r²SCAN on HSE06 geometries gives Si on B's site next to a vacancy of N in BN (F-43m) (charge -1, spin 1/2, about C1 symmetry, nucleus: B with 4 N at 1.55 to 1.57 Å, 2.48 Å from the atom with the most spin) (remark: in a test radical the isotropic part was over 25% off the all-electron value) an isotropic component of the boron-11 hyperfine interaction of 14.6 MHz and an A_dip(¹¹B) (A∥ = A_iso + 2A_dip) of 1.99 MHz.